According to PET-MAD-S 1.6 (machine-learned potential), Al5As4P in R3m, No. 160 has an incompressibility of 70 GPa.
According to PET-OMat-S (machine-learned potential), AlLuNiRe in F-43m, No. 216 has an incompressibility of 130 GPa.
According to DFT (PBEsol), PdSi4Ti3 in Pm, No. 6 has an incompressibility of 149 GPa.
According to DFT (PBEsol), AlGa2Li3O6 in C2/m, No. 12 has an incompressibility of 138 GPa.
According to DFT (r2SCAN), molybdenum trioxide in P4/nmm, No. 129 has an incompressibility of 106 GPa.
At the PET-OMAD-S (machine-learned potential) level, B6BaLi2S12Sr in P1, No. 1 shows an incompressibility of 22 GPa.
At the SevenNet-l3i5 (machine-learned potential) level, HfN6Nb5 in P-6m2, No. 187 shows an incompressibility of 299 GPa.
According to PET-OMAD-S (machine-learned potential), C3NNb2Ti2 in I4/mmm, No. 139 has an incompressibility of 267 GPa.
At the SevenNet-0 (machine-learned potential) level, MnNb2 in P-3m1, No. 164 shows an incompressibility of 151 GPa.
According to PET-OMat-S (machine-learned potential), NiPdSi2 in Pmn21, No. 31 has an incompressibility of 150 GPa.
At the MACE-MPA-0 (machine-learned potential) level, HfGeSi4N8 in Pm shows an incompressibility of 192 GPa.
According to SevenNet-l3i5+D3(BJ) (machine-learned potential), Ga2In2SSe3 in P3m1, No. 156 has an incompressibility of 32 GPa.